First-principles data

Compound; Case; Functional; Remark; Result
amorphous In-Ga-Zn-O (In:Ga:Zn = 3:2:1); "O atom (bonded to 2 In and 2 Ga; 2.76 Å from the defect) at an O vacancy holding one H (charge +1; as H on metal; the missing O was bonded to 2 In, 1 Ga and 1 Zn; nearest metals Ga at 1.9 Å, Zn at 2.1 Å, In at 2.3 Å, In at 2.7 Å and In at 3.2 Å)"; HSE06 on r2SCAN geometries; "such values missed their lab check; a learned potential made the glass"; ¹⁷O quadrupolar coupling constant C_Q -2.39 MHz
gallium zinc oxide (amorphous, 1 Ga per 1 Zn); "O atom (bonded to 2 Ga and 1 Zn; 3.44 Å from the defect) at interstitial H (charge -1; as a hydroxyl; nearest metals Zn at 2.2 Å, Zn at 2.5 Å, Ga at 2.7 Å, Ga at 2.8 Å and Ga at 3.0 Å)"; DFT (r2SCAN); "such values missed their lab check; a learned potential made the glass; metals trap two of the electrons; the sign means little, as η is near 1"; "¹⁷O quadrupolar coupling constant C_Q -4.23 MHz; quadrupolar asymmetry parameter ηQ 0.96"
In2O3 in the amorphous state; "O atom (bonded to 4 In; 2.30 Å from the defect) at an O vacancy (charge +2; the missing O was bonded to 4 In; nearest metals In at 2.1 Å, In at 2.1 Å, In at 2.6 Å, In at 3.0 Å and In at 3.5 Å)"; HSE06 on r2SCAN geometries; "such values missed their lab check; a learned potential made the glass"; ¹⁷O quadrupolar coupling constant C_Q 3.07 MHz
gallium zinc oxide (amorphous, 1 Ga per 5 Zn); "O atom (neighbours Zn at 1.94 Å (which has 3 O), Zn at 1.96 Å (4 O), Zn at 2.01 Å (4 O), Zn at 2.03 Å (4 O); 2.75 Å from the defect) at an O vacancy holding one H (charge -1; as H on metal; the missing O was bonded to 5 Zn; nearest metals Zn at 2.0 Å, Zn at 2.0 Å, Zn at 2.2 Å, Zn at 2.4 Å and Zn at 2.5 Å)"; DFT (r2SCAN); "such values missed their lab check; a learned potential made the glass; it may ionize in a larger cell; metals trap two of the electrons, and in HSE06 such forms are almost never as stable as charge +1"; "¹⁷O quadrupolar coupling constant C_Q -3.23 MHz; quadrupolar asymmetry parameter ηQ 0.56"
indium gallium oxide (amorphous, 1 In per 1 Ga); O atom (bonded to 2 In and 1 Ga at 1.92 to 2.10 Å), defect-free, melt-quenched sample 6; DFT (r2SCAN); "such values missed their lab check; a learned potential made the glass"; "¹⁷O quadrupolar coupling constant C_Q 4.35 MHz; quadrupolar asymmetry parameter ηQ 0.63"
amorphous In-Ga-Zn oxide (In:Ga:Zn = 3:1:1); "O atom (of a hydroxyl; neighbours Ga at 1.99 Å (which has 6 O), In at 2.21 Å (5 O), In at 2.51 Å (6 O); H at 0.982 Å; 0.98 Å from the defect) at interstitial H (charge +1; as a hydroxyl; nearest metals Ga at 2.4 Å, In at 2.6 Å, In at 2.7 Å, Zn at 2.8 Å and In at 3.0 Å)"; HSE06 on r2SCAN geometries; "such values missed their lab check; a learned potential made the glass; the sign means little, as η is near 1"; "¹⁷O quadrupolar coupling constant C_Q 5.45 MHz; quadrupolar asymmetry parameter ηQ 0.90"
Ga2O3 in the amorphous state; "O atom (neighbours Ga at 1.85 Å (which has 4 O), Ga at 1.89 Å (4 O), Ga at 2.07 Å (5 O); 2.68 Å from the defect) at interstitial H (charge -1; as H on metal; nearest metals Ga at 1.6 Å, Ga at 2.3 Å, Ga at 3.0 Å, Ga at 3.1 Å and Ga at 3.2 Å)"; DFT (r2SCAN); "such values missed their lab check; a learned potential made the glass; usually not the lowest form at this charge"; "¹⁷O quadrupolar coupling constant C_Q 5.71 MHz; quadrupolar asymmetry parameter ηQ 0.35"
indium zinc oxide (amorphous, 1 In per 5 Zn); "O atom (bonded to 2 In and 2 Zn; 2.67 Å from the defect) at an O vacancy holding one H (charge -1; as H on metal; the missing O was bonded to 2 In and 2 Zn; nearest metals Zn at 1.8 Å, Zn at 2.0 Å, In at 2.3 Å, In at 2.7 Å and Zn at 3.4 Å)"; DFT (r2SCAN); "such values missed their lab check; a learned potential made the glass; it may ionize in a larger cell; metals trap two of the electrons, and in HSE06 such forms are almost never as stable as charge +1; the sign means little, as η is near 1"; "¹⁷O quadrupolar coupling constant C_Q -2.09 MHz; quadrupolar asymmetry parameter ηQ 0.92"
amorphous In-Zn oxide (In:Zn = 5:1); "O atom (bonded to 3 In and 1 Zn; 3.24 Å from the defect) at an O vacancy (charge +2; the missing O was bonded to 2 In and 1 Zn; nearest metals Zn at 2.3 Å, In at 2.3 Å, In at 2.5 Å, Zn at 3.0 Å and Zn at 3.1 Å)"; DFT (r2SCAN); "such values missed their lab check; a learned potential made the glass"; "¹⁷O quadrupolar coupling constant C_Q 2.55 MHz; quadrupolar asymmetry parameter ηQ 0.50"
amorphous In-Ga-Zn-O (In:Ga:Zn = 1:2:1); O atom (bonded to 2 Ga and 1 Zn at 1.83 to 2.03 Å), defect-free, melt-quenched sample 6; HSE06 on r2SCAN geometries; "such values missed their lab check; a learned potential made the glass"; ¹⁷O quadrupolar coupling constant C_Q 4.69 MHz
amorphous In-Ga-Zn-O (In:Ga:Zn = 5:1:6); "O atom (bonded to 2 In and 2 Zn; 3.01 Å from the defect) at interstitial H (charge -1; as a hydroxyl; nearest metals Zn at 2.2 Å, Zn at 2.4 Å, In at 2.5 Å, Zn at 2.7 Å and In at 2.7 Å)"; DFT (r2SCAN); "such values missed their lab check; a learned potential made the glass; it may ionize in a larger cell; metals trap two of the electrons, and in HSE06 such forms are almost never as stable as charge +1; the sign means little, as η is near 1"; "¹⁷O quadrupolar coupling constant C_Q -1.41 MHz; quadrupolar asymmetry parameter ηQ 0.93"
indium gallium oxide (amorphous, 2 In per 1 Ga); "O atom (bonded to 2 In and 1 Ga; to 2 In and 2 Ga without the defect; 3.24 Å from the defect) at an O vacancy (charge 0; the missing O was bonded to 1 In and 2 Ga; nearest metals In at 1.8 Å, Ga at 1.8 Å, Ga at 2.7 Å, Ga at 3.0 Å and In at 3.6 Å)"; DFT (r2SCAN); "such values missed their lab check; a learned potential made the glass; the structure isn't a minimum in HSE06; it may ionize in a larger cell"; "¹⁷O quadrupolar coupling constant C_Q 3.85 MHz; quadrupolar asymmetry parameter ηQ 0.76"
indium gallium oxide (amorphous, 3 In per 1 Ga); "O atom (bonded to 2 In and 1 Ga; 2.08 Å from the defect) at an O vacancy (charge 0; the missing O was bonded to 2 In and 2 Ga; nearest metals Ga at 1.7 Å, In at 2.3 Å, Ga at 2.4 Å, In at 2.5 Å and Ga at 3.5 Å)"; DFT (r2SCAN); "such values missed their lab check; a learned potential made the glass; the structure isn't a minimum in HSE06; it may ionize in a larger cell"; "¹⁷O quadrupolar coupling constant C_Q 6.47 MHz; quadrupolar asymmetry parameter ηQ 0.59"
amorphous In-Ga-Zn oxide (In:Ga:Zn = 1:1:2); "O atom (bonded to 1 In, 1 Ga and 1 Zn; 3.91 Å from the defect) at an O vacancy with one H 4.8 Å away (charge -1; as H on metal; the missing O was bonded to 1 In and 2 Zn; the metals nearest to the vacant site are In at 1.4 Å, Zn at 2.0 Å, Zn at 2.5 Å, Zn at 3.1 Å and Zn at 3.3 Å)"; LAK on r2SCAN geometries; "such values missed their lab check; a learned potential made the glass; metals trap two of the electrons, and in HSE06 such forms are almost never as stable as charge +1"; ¹⁷O quadrupolar coupling constant C_Q 5.11 MHz
gallium zinc oxide (amorphous, 2 Ga per 1 Zn); "O atom (bonded to 2 Ga and 1 Zn; 3.59 Å from the defect) at an O vacancy (charge +2; the missing O was bonded to 2 Ga and 2 Zn; nearest metals Ga at 2.1 Å, Zn at 2.2 Å, Ga at 2.4 Å, Ga at 3.5 Å and Zn at 3.5 Å)"; LAK on r2SCAN geometries; "such values missed their lab check; a learned potential made the glass; includes a lasting rearrangement of the glass"; ¹⁷O quadrupolar coupling constant C_Q 4.88 MHz
amorphous InGaZnO4; "O atom (bonded to 1 Ga and 2 Zn; 2.99 Å from the defect) at an O vacancy with one H 2.1 Å away (charge -1; as H on metal; the missing O was bonded to 1 Ga and 2 Zn; the metals nearest to the vacant site are Zn at 1.4 Å, Ga at 1.6 Å, Zn at 2.8 Å, Zn at 3.4 Å and Zn at 3.6 Å)"; LAK on r2SCAN geometries; "such values missed their lab check; a learned potential made the glass; metals trap two of the electrons, and in HSE06 such forms are almost never as stable as charge +1"; ¹⁷O quadrupolar coupling constant C_Q 3.92 MHz